Computed values

| crystal | symmetry | theory | unsigned longitudinal piezoelectric modulus d in the c direction [pC/N] |
|---|---|---|---|
| NaNbO3 | Pc | r2SCAN, for one domain at 0 K | 66.4 |
| ScAl7N8 | P3m1 | r2SCAN, for one domain at 0 K | 7.6 |
| ScGaAlN3 | Cc | r2SCAN, for one domain at 0 K | 14.3 |
| PbTi2GeO6 | R3 | r2SCAN, for one domain at 0 K | 38.0 |
| BaCdSiO4 | Ama2 | r2SCAN, for one domain at 0 K | 0.1 |
| beta-B2O3 | - | r2SCAN, for one domain at 0 K | 1.6 |
| ZnAl2TiN4 | Pc | r2SCAN, for one domain at 0 K | 5.9 |
| BaCdGeS4 | Fdd2 | r2SCAN+rVV10, for one domain at 0 K | 1.1 |
| BaZnSnS4 | Ama2 | r2SCAN+rVV10, for one domain at 0 K | 0.4 |
| NaSrCdAlS4 | Pc | r2SCAN, for one domain at 0 K | 30.9 |
| Si2C5 | Pna2_1 | r2SCAN, for one domain at 0 K | 3.8 |
| MgZn2BeO4 | I-42m | r2SCAN, for one domain at 0 K | 0.0 |
| CdZnO2 | Pmn2_1 | r2SCAN, for one domain at 0 K | 54.3 |
| Bi24V2O41 | P222 | r2SCAN, for one domain at 0 K | 0.0 |
| La9Al5S21 | R3 | r2SCAN, for one domain at 0 K | 32.3 |
| Zn(NH2)F | Pna2_1 | r2SCAN, for one domain at 0 K | 24.5 |